Calculated properties

crystal & symmetry & theory & result \\
\hline
RbUTeSe & R3m, No. 160 & r2SCAN+rVV10 & shortest U–Se bond length 2.99 Å; shortest U–Te bond length 3.18 Å; shortest Rb–Se bond length 3.47 Å \\
CsUTiSe5 & Pmma, No. 51 & r2SCAN+rVV10 & shortest Ti–Se bond length 2.56 Å; smallest selenium–selenium separation d_min 2.86 Å; shortest U–Se bond length 2.87 Å; shortest Cs–Se bond length 3.68 Å \\